DFT results

1. GeSbTe (space group P3m1): r2SCAN+rVV10 E_form -0.02 eV/atom
2. In3Te2 (space group P-3m1): r2SCAN+rVV10 E_form -0.22 eV/atom
3. Nb7C6 (space group C2/m): r2SCAN meta-GGA E_form -0.69 eV/atom
4. Mg3ZnIn8S16 (space group P2/m): r2SCAN+rVV10 E_form -0.98 eV/atom
5. NaSiB6 (space group Cmce): r2SCAN+rVV10 E_form -0.10 eV/atom
6. InHf2ZrS6 (space group R-3): r2SCAN+rVV10 E_form -1.59 eV/atom
7. KBaTa2Si6O18 (space group P312): r2SCAN meta-GGA E_form -3.03 eV/atom
8. BaPd2Zn2 (space group I4/mmm): r2SCAN meta-GGA E_form -0.53 eV/atom
9. ScHf4N4 (space group I4/m): r2SCAN meta-GGA E_form -1.75 eV/atom
10. Hf7Pd35Te12 (space group C2/m): r2SCAN meta-GGA E_form -0.61 eV/atom
11. Cu2W2O7 (space group P21/c): r2SCAN meta-GGA E_form -1.74 eV/atom
12. Ta2CoNiGe2 (space group Pmn21): r2SCAN meta-GGA E_form -0.40 eV/atom